When MnEuOS [P63mc] is calculated with r²SCAN, the largest spin magnetic moment in an atom-centered sphere is 6.58 μB and the E(best non-AM order) − E(best AM order) is -38 meV per magnetic atom.